Q: What does r2SCAN meta-GGA give for Ag substituting for Rh in Sc4RhNi2Zn (space group R-3m) (1 in 4)?
A: The a-axis length is 4.558 Å, the unit-cell edge length c is 22.37 Å, the avg. dopant–NN distance (8 neighbors) is 2.835 Å and the relative change in volume per atom is 1.212 %.